Relaxed structures from a DFT study of Ni(dmap)2 adsorbed on Ni/Si-terminated NiSi(010) (axes b < a < c)

They can include metastable forms and reference structures, such as a clean host or a free molecule. Learned potentials proposed many of the starting structures, and made any amorphous part.

A slab (C10H24N2Ni61O2Si60), relaxed in rev-vdW-DF2 with the first 48 atoms held:
159
Lattice="15.2252 0 0 -4.7476 11.3801 0 0 0 25" pbc="T T F"
Ni 6.304 1.151 6
Ni 13.917 1.151 6
Ni 0.941 2.584 6
Ni 8.554 2.584 6
Si 3.21 2.788 6
Si 10.822 2.788 6
Si -1.292 3.429 6
Si 6.32 3.429 6
Ni 2.184 4.944 6
Ni 9.797 4.944 6
Ni 4.434 6.378 6
Ni 12.046 6.378 6
Si -0.91 6.582 6
Si 6.702 6.582 6
Si 2.2 7.222 6
Si 9.813 7.222 6
Ni -1.936 8.738 6
Ni 5.677 8.738 6
Ni 0.314 10.171 6
Ni 7.926 10.171 6
Si 2.582 10.375 6
Si 10.195 10.375 6
Si -1.92 11.015 6
Si 5.693 11.015 6
Si 4.785 0.365 7.682
Si 12.397 0.365 7.682
Si 0.283 1.005 7.682
Si 7.895 1.005 7.682
Ni 2.552 1.209 7.682
Ni 10.164 1.209 7.682
Ni 4.801 2.643 7.682
Ni 12.414 2.643 7.682
Si 0.665 4.158 7.682
Si 8.277 4.158 7.682
Si 3.775 4.798 7.682
Si 11.388 4.798 7.682
Ni -1.569 5.003 7.682
Ni 6.044 5.003 7.682
Ni 0.681 6.436 7.682
Ni 8.294 6.436 7.682
Si 4.157 7.952 7.682
Si 11.77 7.952 7.682
Si -0.345 8.592 7.682
Si 7.268 8.592 7.682
Ni 1.924 8.796 7.682
Ni 9.537 8.796 7.682
Ni -3.439 10.229 7.682
Ni 4.174 10.229 7.682
Ni 6.263 1.192 9.344
Ni 8.516 2.609 9.348
Si 10.783 2.84 9.289
Si -1.243 3.382 9.31
Si -0.963 6.603 9.313
Si 2.241 7.161 9.286
Si 2.503 10.441 9.262
Si 5.759 10.963 9.278
Ni 13.95 1.105 9.402
Ni 0.965 2.55 9.367
Si 3.237 2.755 9.39
Si 6.29 3.478 9.412
Ni 2.207 4.897 9.362
Ni 9.764 4.96 9.374
Ni 4.458 6.334 9.37
Ni 12.005 6.393 9.391
Si 6.723 6.529 9.391
Si 9.777 7.237 9.386
Ni -1.978 8.745 9.385
Ni 5.694 8.689 9.368
Ni 7.958 10.144 9.362
Ni 0.26 10.186 9.357
Si 10.236 10.346 9.406
Si -1.976 11.021 9.393
Ni 10.167 1.215 10.838
Ni 1.93 8.795 10.849
Ni 4.138 10.258 10.808
Ni 12.415 2.633 10.906
Ni -1.549 4.968 10.938
Ni 0.679 6.432 10.892
Si 4.08 7.978 10.945
Si 12.339 0.368 11.001
Si 7.906 0.99 10.973
Si 0.654 4.165 11.014
Si 11.418 4.739 10.995
Si -0.309 8.544 10.979
Si 4.865 0.389 11.081
Si 0.305 1.01 11.125
Ni 2.58 1.185 11.121
Ni 4.791 2.661 11.129
Si 8.306 4.146 11.105
Si 3.803 4.819 11.104
Ni 8.268 6.446 11.127
Si 11.726 7.968 11.107
Si 7.278 8.593 11.062
Ni 9.54 8.79 11.108
Ni 6.091 4.976 11.223
Ni -3.503 10.242 11.222
Ni 5.502 8.847 12.439
Ni 13.807 1.137 12.548
Ni 12.087 6.283 12.515
Ni -1.871 8.613 12.55
Ni 0.455 10.042 12.53
Si -1.669 10.835 12.545
Ni 6.412 1.008 12.621
Ni 8.663 2.435 12.57
Ni 0.842 2.627 12.607
Ni 9.871 4.816 12.575
Ni 2.099 5.039 12.556
Ni 4.335 6.48 12.564
Si -0.842 6.558 12.622
Ni 7.729 10.189 12.596
Si 5.575 11.131 12.589
Si 10.929 2.77 12.679
Si 3.071 2.945 12.684
Si 6.5 3.252 12.72
Si -1.312 3.429 12.662
Si 6.593 6.803 12.708
Si 9.896 7.088 12.735
Si 2.177 7.344 12.652
Si 2.741 10.332 12.652
Si 9.964 10.387 12.839
O 7.421 6.883 14.274
Ni 8.843 8.304 14.343
H 1.463 0.339 14.478
H -2.966 9.198 14.476
O 10.244 9.699 14.462
H 12.068 6.989 14.741
H 4.656 6.324 14.881
H 5.736 8.728 14.994
H 6.767 10.801 14.974
H 5.75 4.942 15.201
C -3.699 9.688 15.159
C -3.291 11.131 15.41
C 5.471 5.952 15.533
C 6.671 6.879 15.536
H 11.629 5.655 15.826
C 11.996 6.691 15.799
C 6.317 8.325 15.844
H -2.282 11.181 15.845
C 7.26 10.565 15.925
N 7.551 9.123 15.997
H 8.204 11.128 15.972
H 0.743 0.236 16.096
H -2.204 6.722 16.232
H 7.402 6.497 16.27
N 11.073 7.563 16.518
C -3.715 8.953 16.498
H 5.07 5.883 16.557
H 5.689 8.395 16.756
H 6.604 10.879 16.762
H -2.668 9.039 16.879
H 10.884 9.521 17.203
C 8.133 8.85 17.319
H 8.458 7.809 17.394
H 9.001 9.5 17.468
H 10.572 6.076 17.918
C 10.983 7.096 17.901
H 7.395 9.067 18.118
H 11.981 7.072 18.393
H 10.333 7.751 18.496

A slab (C10H24N2Ni61O2Si60), relaxed in rev-vdW-DF2 with the first 48 atoms held:
159
Lattice="15.2252 0 0 -4.7476 11.3801 0 0 0 25" pbc="T T F"
Ni 6.304 1.151 6
Ni 13.917 1.151 6
Ni 0.941 2.584 6
Ni 8.554 2.584 6
Si 3.21 2.788 6
Si 10.822 2.788 6
Si -1.292 3.429 6
Si 6.32 3.429 6
Ni 2.184 4.944 6
Ni 9.797 4.944 6
Ni 4.434 6.378 6
Ni 12.046 6.378 6
Si -0.91 6.582 6
Si 6.702 6.582 6
Si 2.2 7.222 6
Si 9.813 7.222 6
Ni -1.936 8.738 6
Ni 5.677 8.738 6
Ni 0.314 10.171 6
Ni 7.926 10.171 6
Si 2.582 10.375 6
Si 10.195 10.375 6
Si -1.92 11.015 6
Si 5.693 11.015 6
Si 4.785 0.365 7.682
Si 12.397 0.365 7.682
Si 0.283 1.005 7.682
Si 7.895 1.005 7.682
Ni 2.552 1.209 7.682
Ni 10.164 1.209 7.682
Ni 4.801 2.643 7.682
Ni 12.414 2.643 7.682
Si 0.665 4.158 7.682
Si 8.277 4.158 7.682
Si 3.775 4.798 7.682
Si 11.388 4.798 7.682
Ni -1.569 5.003 7.682
Ni 6.044 5.003 7.682
Ni 0.681 6.436 7.682
Ni 8.294 6.436 7.682
Si 4.157 7.952 7.682
Si 11.77 7.952 7.682
Si -0.345 8.592 7.682
Si 7.268 8.592 7.682
Ni 1.924 8.796 7.682
Ni 9.537 8.796 7.682
Ni -3.439 10.229 7.682
Ni 4.174 10.229 7.682
Ni 13.927 1.113 9.33
Si 10.757 2.85 9.275
Si -1.231 3.395 9.291
Si -0.949 6.614 9.301
Si 2.244 7.168 9.293
Si 2.516 10.419 9.283
Si 5.755 10.942 9.281
Si -1.96 10.991 9.34
Ni 6.27 1.187 9.361
Ni 0.957 2.559 9.363
Ni 8.506 2.619 9.381
Si 3.24 2.78 9.381
Si 6.275 3.48 9.426
Ni 2.207 4.9 9.397
Ni 9.757 4.972 9.379
Ni 4.466 6.336 9.379
Ni 12.006 6.409 9.375
Si 6.737 6.517 9.427
Si 9.764 7.246 9.408
Ni -1.975 8.738 9.372
Ni 5.712 8.672 9.395
Ni 7.957 10.12 9.366
Ni 0.266 10.176 9.361
Si 10.231 10.34 9.411
Ni 10.183 1.194 10.837
Ni 12.409 2.643 10.818
Ni 4.156 10.23 10.841
Ni -1.54 5.013 10.892
Ni 0.684 6.444 10.923
Ni 1.923 8.78 10.87
Si 12.365 0.381 10.963
Si 7.931 0.946 10.959
Ni 2.527 1.167 10.983
Si 0.612 4.194 10.995
Si 11.437 4.758 10.982
Si 4.088 7.951 10.984
Si -0.329 8.551 10.991
Si 4.794 0.371 11.053
Si 0.234 1.029 11.076
Ni 4.785 2.625 11.12
Si 8.298 4.163 11.134
Si 3.819 4.816 11.094
Si 11.831 7.992 11.118
Si 7.265 8.587 11.145
Ni 8.252 6.45 11.206
Ni 9.554 8.778 11.16
Ni -3.486 10.29 11.213
Ni 6.091 4.987 11.268
Ni 8.685 2.411 12.533
Ni 2.12 4.947 12.541
Ni 5.488 8.828 12.512
Ni 0.406 10.074 12.51
Ni 6.403 0.958 12.558
Ni 13.734 1.265 12.563
Ni 0.678 2.666 12.563
Si 10.988 2.723 12.635
Ni 9.913 4.78 12.588
Ni 12.198 6.25 12.553
Ni 4.263 6.455 12.638
Si 10.054 7.021 12.584
Ni -1.85 8.719 12.617
Ni 7.767 10.256 12.585
Si 5.622 11.132 12.628
Si 2.925 2.587 12.71
Si 6.531 3.185 12.717
Si -1.47 3.574 12.7
Si -0.782 6.681 12.713
Si 2.125 7.294 12.676
Si 2.707 10.276 12.652
Si 9.991 10.565 12.719
Si -1.71 11.001 12.693
Si 6.509 6.746 12.88
Ni 4.51 4.005 13.278
O 3.018 1.11 13.881
O 7.081 6.479 14.431
H 7.471 9.198 14.643
H 9.692 5.12 14.795
H 8.973 7.229 14.776
H 5.328 1.746 15.168
C 3.242 1.214 15.328
N 4.31 3.586 15.306
H 2.179 3.767 15.341
C 7.98 7.182 15.286
H -0.321 10.783 15.535
C 7.516 8.603 15.572
H -2.083 10.532 15.642
H 2.303 1.623 15.738
C 4.416 2.135 15.652
H 6.404 3.836 15.65
H 3.079 5.255 15.679
H 5.448 5.325 15.699
H 10.016 3.743 15.867
C 3.061 4.171 15.853
C 9.762 4.812 15.856
C -1.262 11.213 15.91
C 5.448 4.265 15.974
H 6.507 8.599 16.013
H 10.603 5.386 16.314
H 8.211 9.109 16.259
N 8.494 5.026 16.526
C 8.132 6.431 16.613
H 4.559 2.067 16.751
H 2.993 3.972 16.94
H -1.214 11.275 17.007
H 5.353 4.158 17.073
H 7.173 6.502 17.157
H 8.885 7.002 17.212
H 8.691 3.337 17.756
C 8.491 4.415 17.846
H 7.508 4.549 18.321
H 9.26 4.853 18.524

A slab (C10H24N2Ni61O2Si60), relaxed in rev-vdW-DF2 with the first 48 atoms held:
159
Lattice="15.2252 0 0 -4.7476 11.3801 0 0 0 25" pbc="T T F"
Ni 6.304 1.151 6
Ni 13.917 1.151 6
Ni 0.941 2.584 6
Ni 8.554 2.584 6
Si 3.21 2.788 6
Si 10.822 2.788 6
Si -1.292 3.429 6
Si 6.32 3.429 6
Ni 2.184 4.944 6
Ni 9.797 4.944 6
Ni 4.434 6.378 6
Ni 12.046 6.378 6
Si -0.91 6.582 6
Si 6.702 6.582 6
Si 2.2 7.222 6
Si 9.813 7.222 6
Ni -1.936 8.738 6
Ni 5.677 8.738 6
Ni 0.314 10.171 6
Ni 7.926 10.171 6
Si 2.582 10.375 6
Si 10.195 10.375 6
Si -1.92 11.015 6
Si 5.693 11.015 6
Si 4.785 0.365 7.682
Si 12.397 0.365 7.682
Si 0.283 1.005 7.682
Si 7.895 1.005 7.682
Ni 2.552 1.209 7.682
Ni 10.164 1.209 7.682
Ni 4.801 2.643 7.682
Ni 12.414 2.643 7.682
Si 0.665 4.158 7.682
Si 8.277 4.158 7.682
Si 3.775 4.798 7.682
Si 11.388 4.798 7.682
Ni -1.569 5.003 7.682
Ni 6.044 5.003 7.682
Ni 0.681 6.436 7.682
Ni 8.294 6.436 7.682
Si 4.157 7.952 7.682
Si 11.77 7.952 7.682
Si -0.345 8.592 7.682
Si 7.268 8.592 7.682
Ni 1.924 8.796 7.682
Ni 9.537 8.796 7.682
Ni -3.439 10.229 7.682
Ni 4.174 10.229 7.682
Si 10.778 2.811 9.316
Si -1.259 3.373 9.292
Si -0.983 6.637 9.272
Si 2.26 7.165 9.279
Ni -1.976 8.773 9.343
Ni 0.274 10.195 9.35
Si 2.542 10.43 9.287
Si 5.743 10.971 9.309
Ni 13.937 1.107 9.357
Ni 6.272 1.169 9.372
Ni 0.963 2.542 9.377
Ni 8.517 2.602 9.389
Si 3.228 2.74 9.387
Si 6.287 3.446 9.385
Ni 2.199 4.895 9.369
Ni 9.758 4.951 9.384
Ni 4.464 6.349 9.364
Ni 11.996 6.39 9.359
Si 6.741 6.553 9.404
Si 9.758 7.227 9.393
Ni 5.709 8.694 9.398
Ni 7.949 10.138 9.367
Si 10.217 10.344 9.386
Si -1.95 11.059 9.406
Ni 0.648 6.462 10.83
Ni 1.924 8.803 10.829
Ni 10.187 1.179 10.934
Ni 12.413 2.64 10.91
Ni -1.563 4.999 10.873
Ni 4.176 10.224 10.903
Si 12.39 0.374 11.016
Si 7.929 0.946 10.991
Si 0.588 4.182 10.955
Si 11.42 4.751 10.989
Si 4.103 7.96 10.993
Si -0.336 8.57 10.975
Si 4.811 0.359 11.101
Si 0.3 1.022 11.1
Ni 4.776 2.653 11.115
Si 8.244 4.178 11.103
Si 3.784 4.793 11.069
Ni 6.049 4.999 11.111
Si 11.845 7.974 11.077
Si 7.285 8.601 11.124
Ni 9.561 8.771 11.118
Ni -3.455 10.246 11.12
Ni 2.593 1.179 11.212
Ni 8.227 6.451 11.22
Ni 2.016 5.046 12.448
Ni 8.602 2.487 12.515
Ni 12.177 6.257 12.534
Si 10.056 7.042 12.544
Ni 5.56 8.739 12.549
Ni 6.383 1.022 12.569
Ni 13.832 1.236 12.57
Ni 0.846 2.67 12.567
Si 10.89 2.763 12.638
Ni 9.858 4.818 12.563
Ni 4.245 6.405 12.59
Si 2.116 7.348 12.58
Ni -1.835 8.595 12.62
Ni 0.417 10.028 12.558
Ni 7.827 10.215 12.607
Si 3.09 2.985 12.714
Si 6.424 3.292 12.715
Si -1.298 3.536 12.666
Si -0.764 6.54 12.661
Si 2.686 10.348 12.673
Si 10.059 10.525 12.686
Si -1.75 10.834 12.698
Si 5.676 11.028 12.661
Si 6.474 6.617 12.834
O 3.981 3.074 14.236
Ni 5.323 4.554 14.251
H 8.736 5.376 14.485
O 6.738 5.941 14.456
H 8.507 7.907 14.478
H 8.528 3.147 14.847
H 2.067 5.084 14.841
C 8.014 5.894 15.16
H 3.177 0.674 15.261
H 2.58 6.718 15.308
H 2.229 2.96 15.352
C 8.465 7.324 15.412
C 3.316 2.823 15.512
C 2.543 5.674 15.642
H 7.87 1.859 15.874
C 8.328 2.859 15.891
N 3.907 5.197 15.915
H 9.468 7.341 15.864
H 4.687 1.233 16.024
C 3.601 1.404 15.966
H 7.756 7.834 16.082
H 4.69 7.104 16.325
H 9.303 2.801 16.425
C 3.858 3.846 16.501
N 7.419 3.812 16.522
C 7.958 5.166 16.503
H 1.92 5.606 16.558
H 4.888 3.564 16.765
C 4.54 6.144 16.839
H 9.009 5.176 16.882
H 3.154 1.223 16.956
H 5.511 5.756 17.154
H 7.378 5.779 17.209
H 3.235 3.832 17.421
H 3.911 6.307 17.737
H 6.739 2.385 17.909
C 7.175 3.395 17.901
H 6.474 4.082 18.398
H 8.111 3.367 18.501

A slab (C10H24N2Ni61O2Si60), relaxed in rev-vdW-DF2 with the first 48 atoms held:
159
Lattice="15.2252 0 0 -4.7476 11.3801 0 0 0 25" pbc="T T F"
Ni 6.304 1.151 6
Ni 13.917 1.151 6
Ni 0.941 2.584 6
Ni 8.554 2.584 6
Si 3.21 2.788 6
Si 10.822 2.788 6
Si -1.292 3.429 6
Si 6.32 3.429 6
Ni 2.184 4.944 6
Ni 9.797 4.944 6
Ni 4.434 6.378 6
Ni 12.046 6.378 6
Si -0.91 6.582 6
Si 6.702 6.582 6
Si 2.2 7.222 6
Si 9.813 7.222 6
Ni -1.936 8.738 6
Ni 5.677 8.738 6
Ni 0.314 10.171 6
Ni 7.926 10.171 6
Si 2.582 10.375 6
Si 10.195 10.375 6
Si -1.92 11.015 6
Si 5.693 11.015 6
Si 4.785 0.365 7.682
Si 12.397 0.365 7.682
Si 0.283 1.005 7.682
Si 7.895 1.005 7.682
Ni 2.552 1.209 7.682
Ni 10.164 1.209 7.682
Ni 4.801 2.643 7.682
Ni 12.414 2.643 7.682
Si 0.665 4.158 7.682
Si 8.277 4.158 7.682
Si 3.775 4.798 7.682
Si 11.388 4.798 7.682
Ni -1.569 5.003 7.682
Ni 6.044 5.003 7.682
Ni 0.681 6.436 7.682
Ni 8.294 6.436 7.682
Si 4.157 7.952 7.682
Si 11.77 7.952 7.682
Si -0.345 8.592 7.682
Si 7.268 8.592 7.682
Ni 1.924 8.796 7.682
Ni 9.537 8.796 7.682
Ni -3.439 10.229 7.682
Ni 4.174 10.229 7.682
Si 10.786 2.818 9.305
Si -1.251 3.375 9.296
Si -0.975 6.622 9.286
Si 2.263 7.15 9.282
Si 9.772 7.194 9.341
Ni 5.686 8.701 9.332
Si 2.521 10.439 9.276
Si 5.75 10.984 9.295
Ni 13.942 1.108 9.402
Ni 6.268 1.18 9.37
Ni 0.971 2.544 9.378
Ni 8.515 2.614 9.371
Si 3.238 2.728 9.414
Si 6.278 3.457 9.406
Ni 2.218 4.881 9.395
Ni 9.757 4.94 9.377
Ni 4.463 6.328 9.367
Ni 12 6.38 9.361
Si 6.736 6.542 9.414
Ni -1.968 8.772 9.362
Ni 7.941 10.148 9.363
Ni 0.269 10.206 9.382
Si 10.223 10.369 9.379
Si -1.96 11.069 9.426
Ni 0.666 6.434 10.841
Ni 1.946 8.784 10.837
Ni 4.165 10.236 10.83
Ni 10.188 1.22 10.899
Ni 12.418 2.648 10.934
Ni -1.568 4.982 10.877
Si 12.345 0.4 11
Si 7.937 0.974 10.989
Si 0.599 4.152 10.991
Si 11.404 4.756 10.995
Si 4.126 7.97 10.963
Si 11.776 7.957 11.049
Si -0.303 8.529 10.956
Ni 9.512 8.754 10.981
Si 4.821 0.381 11.128
Si 0.335 1.033 11.1
Si 8.333 4.184 11.125
Si 3.77 4.796 11.146
Si 7.222 8.614 11.073
Ni -3.453 10.21 11.108
Ni 4.765 2.663 11.161
Ni 6.061 4.977 11.169
Ni 8.246 6.489 11.211
Ni 2.608 1.205 11.267
Ni 13.861 1.15 12.549
Ni 1.987 5.045 12.525
Ni 12.139 6.284 12.507
Ni 0.45 9.999 12.529
Ni 6.419 0.99 12.603
Ni 8.695 2.45 12.577
Si 6.544 3.23 12.622
Ni 9.879 4.925 12.615
Ni 4.278 6.466 12.581
Si 2.136 7.346 12.629
Ni -1.835 8.54 12.551
Ni 5.499 8.848 12.563
Ni 7.666 10.25 12.564
Si 2.744 10.318 12.647
Ni 0.782 2.665 12.662
Si 10.941 2.885 12.713
Si -1.359 3.495 12.682
Si -0.782 6.476 12.652
Si 6.503 6.769 12.715
Si 10.022 7.206 12.69
Si 9.913 10.175 12.71
Si -1.699 10.767 12.679
Si 5.519 11.157 12.702
Si 3.03 2.984 12.879
Ni 1.037 0.203 13.263
O 9.999 8.695 13.878
O 3.854 2.748 14.307
H 4.802 5.274 14.912
H 3.024 5.271 15.066
H -2.874 9.237 15.088
C 10.252 8.798 15.32
N -3.803 11.119 15.282
H 14.058 0.029 15.424
H 6.776 0.845 15.369
H 6.06 2.992 15.473
C 3.957 4.901 15.517
H 11.354 6.935 15.531
H -1.683 11.247 15.523
H 2.191 1.406 15.61
C 3.967 3.385 15.592
C -3.749 9.662 15.612
H -0.177 1.464 15.737
H 9.582 6.768 15.652
H 9.341 9.256 15.741
C 2.152 0.351 15.893
C 14.983 0.38 15.899
C 10.436 7.411 15.91
C 5.262 2.863 16.223
H 3.108 3.06 16.211
C 6.454 0.758 16.418
H 4.045 5.328 16.528
N 5.191 1.457 16.608
H 1.576 11.068 16.643
H -3.565 9.577 16.703
H 14.956 0.168 16.986
H 2.106 0.254 16.995
H 10.496 7.478 17.006
H 7.269 1.152 17.068
H 5.529 3.506 17.092
C 4.703 1.301 17.967
H 3.745 1.827 18.093
H 4.541 0.235 18.189
H 5.415 1.707 18.723

A slab (C10H24N2Ni61O2Si60), relaxed in rev-vdW-DF2 with the first 48 atoms held:
159
Lattice="15.2252 0 0 -4.7476 11.3801 0 0 0 25" pbc="T T F"
Ni 6.304 1.151 6
Ni 13.917 1.151 6
Ni 0.941 2.584 6
Ni 8.554 2.584 6
Si 3.21 2.788 6
Si 10.822 2.788 6
Si -1.292 3.429 6
Si 6.32 3.429 6
Ni 2.184 4.944 6
Ni 9.797 4.944 6
Ni 4.434 6.378 6
Ni 12.046 6.378 6
Si -0.91 6.582 6
Si 6.702 6.582 6
Si 2.2 7.222 6
Si 9.813 7.222 6
Ni -1.936 8.738 6
Ni 5.677 8.738 6
Ni 0.314 10.171 6
Ni 7.926 10.171 6
Si 2.582 10.375 6
Si 10.195 10.375 6
Si -1.92 11.015 6
Si 5.693 11.015 6
Si 4.785 0.365 7.682
Si 12.397 0.365 7.682
Si 0.283 1.005 7.682
Si 7.895 1.005 7.682
Ni 2.552 1.209 7.682
Ni 10.164 1.209 7.682
Ni 4.801 2.643 7.682
Ni 12.414 2.643 7.682
Si 0.665 4.158 7.682
Si 8.277 4.158 7.682
Si 3.775 4.798 7.682
Si 11.388 4.798 7.682
Ni -1.569 5.003 7.682
Ni 6.044 5.003 7.682
Ni 0.681 6.436 7.682
Ni 8.294 6.436 7.682
Si 4.157 7.952 7.682
Si 11.77 7.952 7.682
Si -0.345 8.592 7.682
Si 7.268 8.592 7.682
Ni 1.924 8.796 7.682
Ni 9.537 8.796 7.682
Ni -3.439 10.229 7.682
Ni 4.174 10.229 7.682
Si 10.677 2.922 9.187
Si -1.16 3.295 9.194
Si -1.048 6.701 9.184
Si 2.352 7.092 9.183
Si 2.441 10.499 9.201
Si 5.818 10.89 9.202
Ni 13.975 1.043 9.393
Ni 6.2 1.2 9.401
Ni 0.996 2.486 9.403
Ni 8.439 2.637 9.364
Si 3.27 2.687 9.442
Si 6.223 3.482 9.44
Ni 2.255 4.833 9.366
Ni 9.698 5.015 9.395
Ni 4.509 6.288 9.388
Ni 11.934 6.434 9.381
Ni 5.743 8.634 9.379
Ni -2.024 8.79 9.385
Ni 7.989 10.09 9.4
Ni 0.195 10.232 9.402
Si -2.037 11.062 9.445
Si 6.786 6.491 9.452
Si 9.723 7.313 9.486
Si 10.265 10.282 9.465
Ni 10.16 1.205 10.604
Ni 12.378 2.675 10.608
Ni -1.561 4.986 10.608
Ni 0.683 6.433 10.572
Ni 1.952 8.767 10.608
Ni 4.147 10.24 10.633
Si 12.305 0.424 10.903
Si 7.927 0.939 10.918
Si 0.588 4.193 10.898
Si 11.421 4.741 10.921
Si 4.083 7.982 10.915
Si -0.28 8.493 10.887
Si 4.778 0.302 11.249
Si 8.348 4.128 11.203
Si 3.75 4.863 11.198
Si 11.894 7.946 11.182
Si 7.255 8.657 11.207
Si 0.2 0.992 11.258
Ni 2.53 1.128 11.255
Ni 4.724 2.621 11.273
Ni 6.057 4.929 11.27
Ni 8.241 6.441 11.305
Ni 9.549 8.768 11.347
Ni -3.517 10.269 11.318
Ni 13.518 1.451 12.511
Ni 8.861 2.252 12.539
Ni 1.825 5.228 12.52
Ni 12.369 6.069 12.514
Ni 5.337 9.006 12.518
Ni 0.613 9.798 12.518
Ni 6.497 0.844 12.6
Si 11.176 2.615 12.609
Ni 0.615 2.768 12.578
Si 2.829 3.047 12.62
Si -1.516 3.773 12.581
Ni 10.022 4.668 12.624
Si -0.489 6.295 12.561
Ni 4.124 6.576 12.618
Si 1.998 7.572 12.61
Si 2.916 10.191 12.608
Ni 7.556 10.408 12.593
Si 5.403 11.366 12.574
Si 6.615 3.075 12.658
Si 6.346 6.851 12.671
Ni -1.578 8.341 12.652
Si 10.075 6.905 12.76
Si -1.705 10.624 12.791
Si 9.799 10.62 13.012
Ni 11.322 8.671 13.323
O -1.96 11.228 14.32
O 9.963 10.782 14.676
H 11.95 0.088 14.866
H 14.049 1.873 14.951
H 0.676 3.176 15.075
H -1.355 7.727 15.135
H -2.666 6.525 15.165
H -0.811 9.742 15.219
N -3.317 8.532 15.393
H 7.597 9.822 15.444
C -1.597 10.476 15.49
C -2.31 7.464 15.611
H 10.396 7.095 15.75
C 7.705 10.896 15.663
C 9.172 11.283 15.771
C 14.126 1.405 15.95
H 9.862 8.79 15.901
H 4.572 0.614 16.049
C 10.678 8.094 16.106
C -2.828 9.779 16.069
H -3.637 10.516 16.057
C 0.627 3.074 16.172
C 3.719 0.086 16.498
N 0.201 1.73 16.527
H 13.292 1.823 16.564
H 1.633 3.269 16.574
H -0.061 3.864 16.557
H 7.183 11.108 16.609
H -2.147 7.319 16.697
H 9.589 10.776 16.662
H 2.948 0.825 16.761
H -2.606 9.505 17.12
H 10.868 8.045 17.197
H -0.687 10.955 17.41
C 0.209 1.55 17.971
H -0.067 0.52 18.238
H 1.219 1.74 18.364
H -0.5 2.239 18.486
